Calculated properties

1. LiMg6GaO8 (space group P4/mmm), uniaxial [110] strain of +1%: vdW-DF-cx hole mass (harmonic mean over directions) 1.422 m_e
2. B5Sb3As2 (space group Imm2): r2SCAN hole mass (harmonic mean over directions) 0.218 m_e
3. Cu2BiSbO4 (space group P2_1/m): PBE+D3(BJ) (remark: doubtful) hole mass (harmonic mean over directions) 3.374 m_e
4. Ga2AlN3 (space group C2/m): r2SCAN hole mass (harmonic mean over directions) 0.661 m_e
5. HfZrSi2O8 (space group I-4m2): LDA hole mass (harmonic mean over directions) 2.232 m_e
6. SrMgGe (space group F-43m), fixed CaMgGe cell: PBEsol hole mass (harmonic mean over directions) 0.478 m_e, shear modulus (Hill average) 25.73 GPa, Young's modulus (Hill average) 67.49 GPa, elastic constant C11 114.5 GPa, elastic constant C12 32.33 GPa
7. GeBiSb3S7 (space group P3m1): LDA (VWN) hole mass (harmonic mean over directions) 0.374 m_e
8. copper aluminum ditelluride (space group I-42d): PBEsol hole mass (harmonic mean over directions) 0.228 m_e
9. TiSiC2 (space group P6_3mc): PBEsol hole mass (harmonic mean over directions) 0.744 m_e
10. ScYAlN3 (space group I4mm): PW91 hole mass (harmonic mean over directions) 0.390 m_e
11. InAlSb2 (space group Cm), +2% uniaxial strain along [001], other dimensions held: PBEsol hole mass (harmonic mean over directions) 0.070 m_e, energy relative to the unstrained cell 2.971 meV/atom, uniaxial stress, positive in tension 1.489 GPa
12. ordered CdSe0.25Te0.75 (space group P3m1), +2% equibiaxial strain in (0001): PBEsol hole mass (harmonic mean over directions) 0.141 m_e, energy relative to the unstrained cell 5.407 meV/atom, mean in-plane stress, positive in tension 1.407 GPa
13. In2GeSiO7 (space group Cm), -0.75% biaxial strain in the (001) plane: PBEsol hole mass (harmonic mean over directions) 2.041 m_e, energy relative to the unstrained cell 0.762 meV/atom, mean in-plane stress, positive in tension -1.163 GPa
14. ZrGeO4 (space group P2/c): PBEsol (remark: doubtful) hole mass (harmonic mean over directions) 2.407 m_e
15. LaYAl2O6 (space group I-42m): PBEsol hole mass (harmonic mean over directions) 1.039 m_e
16. Al2YSc3O9 (space group P3m1): r2SCAN hole mass (harmonic mean over directions) 2.917 m_e